With PBEsol, we obtain for WTaN (P4/nmm, no. 129) an electronic DOS in a window of about ±0.4 eV centered on the Fermi energy of 0.270 states/eV per atom.

With SevenNet-0 (machine-learned potential), we obtain for CrMnP2 (Pmn21) a bulk modulus of 137 GPa.

With SCAN+rVV10, we obtain for TaSeS (R3m) (1 + 1 superlattice) a cell volume per atom of 20.7 Å³ per atom.

With PBEsol, we obtain for RhIrFe₂Ti₄ (P4/nmm, no. 129) (2/2 superlattice) a magnetic moment of 0.17 μB/atom.

With r²SCAN, we obtain for BaSb2 (P21/m) a ρ of 5.824 g cm⁻³, a mean nearest-neighbour distance of 3.129 Å, a cell parameter a of 5.210 Å, a lattice parameter b of 4.422 Å, a lattice parameter c of 9.609 Å and a lattice parameter β (conventional cell) of 101.2 degrees.

Calculations on MoCoTa (P4̄m2, no. 115) (2/2 superlattice) with PET-OMat-S (machine-learned potential) yield a ΔH_f of -0.03 eV atom⁻¹.

With optPBE-vdW, we obtain for PbSnRh (Pba2, no. 32) (2/2 superlattice) an electronic DOS in a window of about ±0.4 eV centered on the Fermi energy of 0.452 states/eV per atom.

With MACE-MPA-0 (machine-learned potential), we obtain for InAlSe₂ (P4/mmm, no. 123) (1/1 superlattice) a cell volume per atom of 23.5 Å³ per atom.

With LDA, we obtain for a sheet of tantalum disulfide (two monolayers stacked with a 180° twist, sulfur above tantalum) a work function φ of 6.22 eV.

Calculations on a sheet of ZnPbSeTe (double layer, 180° relative rotation, Se facing a hollow of the other layer) with PET-OMAD-S+D3(BJ) (machine-learned potential) yield an interlayer binding energy of the bilayer of 0.529 J m-2.

With PBEsol, we obtain for AgTlS (P4/nmm, no. 129) a bulk modulus of 37 GPa.

With PBEsol, we obtain for ZnRuPt3 (P2/c) (2 + 2 superlattice) a cell volume per atom of 14.5 Å³ per atom.

With r²SCAN, we obtain for RbKO2 (Aem2) (1 + 1 superlattice) a 50th-percentile optical transition energy of 10.12 eV.

With r2SCAN+D3(BJ), we obtain for Ga₂SeS (P6₃mc, no. 186) a ΔH_f of -0.74 eV atom⁻¹.

With RPA@r2SCAN, we obtain for ScSF (P4/nmm, no. 129) a ΔH_f of -3.00 eV atom⁻¹.

Calculations on Ta2Zr2In2AlGa (P4mm) (3 + 3 superlattice) with HSE06 yield a calculated bandgap energy of 0.00 eV.

Calculations on Co₂MoCrTi₄ (P4/mmm, no. 123) (1/1 superlattice) with r²SCAN yield a calculated bandgap energy of 0.00 eV.

Calculations on Ge4N4SO (Cm) with PBEsol yield an orientationally averaged effective hole mass (harmonic average) of 2.126 m_0.

Calculations on Zr₃Hf₃CN (P312, no. 149) (2/2 superlattice) with PBEsol yield a ΔH_f of -0.74 eV atom⁻¹.

Calculations on AuPd₃Fe₂ (Cmmm, no. 65) with GAM yield an electronic DOS in a window of about ±0.4 eV centered on the Fermi energy of 0.826 states/eV per atom, a spin polarisation in the vicinity of the Fermi level of -67.89 % and a maximum site-projected spin moment of 3.223 μ_B.

With GLLB-SC, we obtain for zinc selenide (P4₂/mnm, no. 136) an orientationally averaged effective hole mass (harmonic average) of 0.348 m_0. In experiments on ZnSe (zincblende, F-43m), the hole mass is 0.6 m_e.

Calculations on Eu₂HFCl₂ (P2₁/m, no. 11) (2/2 superlattice) with SevenNet-0 (machine-learned potential) yield a bulk modulus of 44 GPa.

With SevenNet-0 (machine-learned potential), we obtain for Sn₂Au₅Cu₅ (P2₁, no. 4) (2/2 superlattice) a cell volume per atom of 16.4 Å³ per atom.

With MACE-MPA-0 (machine-learned potential), we obtain for Sr4SbBiO (I4mm) a ΔH_f of -1.57 eV atom⁻¹.

With PET-OMat-S (machine-learned potential), we obtain for AuSr₂ (Fm3̄m, no. 225) a modulus of rigidity (Hill average) of 5.68 GPa, a polycrystalline Young's modulus (Hill) of 15.83 GPa, a single-crystal elastic constant C11 of 51.09 GPa, a single-crystal elastic constant C12 of 11.44 GPa, a single-crystal elastic constant C44 of 1.57 GPa and a frequency of the highest optical mode at Γ in the computed cell of 119.0 cm⁻¹.

Calculations on Gd₂RbKSe₂S₂ (Pm, no. 6) (2/2 superlattice) with PBEsol yield an orientationally averaged effective hole mass (harmonic average) of 0.421 m_0, a modulus of rigidity (Hill average) of 25.06 GPa, a polycrystalline Young's modulus (Hill) of 62.35 GPa, a maximum site-projected spin moment of 6.929 μ_B, a Hill-averaged Poisson ratio of 0.244 and a polycrystalline longitudinal sound velocity of 3.885 km/s.

With PET-OMat-S (machine-learned potential), we obtain for Ga₂Ni₃Ta (P4/mmm, no. 123) a modulus of rigidity (Hill average) of 49.61 GPa, a polycrystalline Young's modulus (Hill) of 135.6 GPa, a single-crystal elastic constant C11 of 197.4 GPa, a single-crystal elastic constant C12 of 155.4 GPa, a single-crystal elastic constant C13 of 157.4 GPa and a single-crystal elastic constant C33 of 191.5 GPa.

With SCAN, we obtain for InPdV₂Nb₂ (Cmmm, no. 65) (1/1 superlattice) (remark: doubtful: it includes the strain energy of another functional's geometry) a ΔH_f of -0.14 eV atom⁻¹.

Calculations on In₂CuNi₅ (R3̄m, no. 166) with PET-OMat-S (machine-learned potential) yield a ΔH_f of -0.04 eV atom⁻¹.

Calculations on SnIn (P4/mmm, no. 123) (3/3 superlattice) with PBEsol yield an electronic DOS in a window of about ±0.4 eV centered on the Fermi energy of 0.481 states/eV per atom.

With WC, we obtain for TiRhCu2Ni2 (Imm2) (1 + 1 superlattice) a ΔH_f of -0.22 eV atom⁻¹.

Calculations on ScAgS₂ (I4̄2d, no. 122) with r²SCAN yield a ΔH_f of -1.30 eV atom⁻¹.